Simulation summary

At the optB88-vdW//r2SCAN+rVV10 level, the reaction Mo(CO)6 → Mo(CO)5* + CO* at a full inhibitor layer of (dimethylamino)trimethylsilane (bound by SiMe3(NMe2) → SiC5H14N* + ½ H2; 2.0 per nm²) on clean W(110) surface (1.48 nm² cell) (remark: not checked against measurements; the inhibitors move aside, over an unknown barrier) shows a reaction energy (from the separated reactants to the adsorbed products) of -3.55 eV.
At the r2SCAN+rVV10 level, the reaction [C5H7O2]* + Hf(NMe2)4 → NMe2* + [C5H7O2]Hf(NMe2)3* (Hf(NMe2)4 = tetrakis(dimethylamido)hafnium) at a full inhibitor layer of acetylacetone (enol) (bound by Hacac + OH* → C5H7O2* + H2O; 3.3 per nm²) on a-HfO₂ (6.7 OH/nm²) (1.19 nm² cell) (remark: not checked against measurements; a product has no bond to the surface, and might desorb; one patch of a glass that a learned potential made) shows a reaction energy (from the separated reactants to the adsorbed products) of -0.61 eV.
According to r2SCAN+rVV10//rev-vdW-DF2, the reaction Al(CH3)(Cp)* → Al(Cp)* + CH3* on Al-terminated θ-CuAl2(001) (remark: this method puts whole depositions too far uphill; a bond is so stretched that an adsorbate may be little more than its pieces) has a reaction energy (each species adsorbed separately) of 0.04 eV.
At the RPBE//rev-vdW-DF2 level, the Rh(CH₂CHCH₂)₂ + H → Rh(CH₂CHCH₂) + CH₃CHCH₂ reaction with all species adsorbed on Al/Rh-terminated RhAl(110) (remark: this method puts whole depositions too far uphill) shows a reaction energy (each species adsorbed separately) of -0.38 eV.
At the rev-vdW-DF2 level, the reaction MoH2* + H* → MoH* + H2* on Mo(111) (remark: this method puts whole depositions too far uphill) shows a reaction energy (each species adsorbed separately) of 1.05 eV.
According to rev-vdW-DF2, the reaction SiHN(CH3)2* → SiN(CH3)2* + H* on Si-terminated hexagonal MoSi2(10-11) (remark: not checked against measurements) has a reaction energy (each species adsorbed separately) of -0.24 eV.
According to r2SCAN+rVV10//rev-vdW-DF2, CHCCHC* + O* → CCHCC* + OH* on Co(0001) (remark: not checked against measurements; its magnetic state may differ from rev-vdW-DF2's) has a reaction energy (each species adsorbed separately) of 0.37 eV.
According to r2SCAN+rVV10, the reaction O-H* + O-Ti(OiPr)3* → (O)2Ti(OiPr)2* + iPrOH (later ligand exchange; following O-H* + Ti(OiPr)4 → O-Ti(OiPr)3* + iPrOH; the grafted Ti is bonded to one O and one OH of the surface) on amorphous InGaZnO4 with 6.9 OH per nm² (1.16 nm² cell) (remark: not checked against measurements; one patch of a glass that a learned potential made) has a reaction energy (to the separated products) of 1.09 eV, a reaction energy (to the adsorbed products, before desorption) of 0.12 eV and a desorption energy of the gaseous product of 0.97 eV.
At the optB88-vdW//rev-vdW-DF2 level, the reaction Ru(C₆H₆)* → Ru* + C₆H₆* on Al-terminated RuAl(100) (remark: this method puts whole depositions too far uphill) shows a reaction energy (each species adsorbed separately) of 1.01 eV.
At the r2SCAN+rVV10//rev-vdW-DF2 level, the reaction Ti(C6H6)* → Ti* + C6H6* on Si-terminated C54-TiSi2(111) (remark: this method puts whole depositions too far uphill) shows a reaction energy (each species adsorbed separately) of 1.49 eV.
At the rev-vdW-DF2//r2SCAN+rVV10 level, the reaction O-H* + Mo(NMe2)4 → O-Mo(NMe2)3* + HNMe2 (Mo(NMe2)4 = tetrakis(dimethylamido)molybdenum) at a full inhibitor layer of acetic acid (bound by AcOH + OH* → C2H3O2* + H2O; 3.4 per nm²) on a-SiO₂ (4.1 OH/nm²) (1.45 nm² cell) (remark: not checked against measurements; one patch of a glass that a learned potential made; the slab has a lower form) shows a reaction energy (from the separated reactants to the adsorbed products) of -0.33 eV and a reaction energy (from the separated reactants to the separated products) of 0.04 eV.
According to HSE06-D3(BJ)//r2SCAN+rVV10, the reaction Cl* + H* → HCl(g) (recombinative desorption) at the two atoms of one dimer (Si-Cl and Si-H) on H-terminated Si(001)-(2×1) except at the reaction site (2.36 nm² cell) (remark: not checked against measurements) has a reaction energy (to the separated products) of 3.02 eV.